InGaZnO4 with an amorphous structure, O atom (neighbours Ga at 1.89 Å (which has 4 O), Zn at 1.98 Å (4 O), Zn at 2.07 Å (4 O), In at 2.24 Å (5 O); 3.23 Å from the defect) at an O vacancy (charge +2; the missing O was bonded to 1 In, 1 Ga and 1 Zn; nearest metals Zn at 2.0 Å, Ga at 2.3 Å, In at 2.5 Å, Ga at 3.1 Å and Ga at 3.3 Å)
functional: LAK with a full core hole on r2SCAN geometries
remark: such values missed their lab check; a learned potential made the glass
defect-induced shift of the same atom's O K-edge onset: 0.26 eV
defect-induced shift of the same atom's O K-edge absorption centroid: 0.00 eV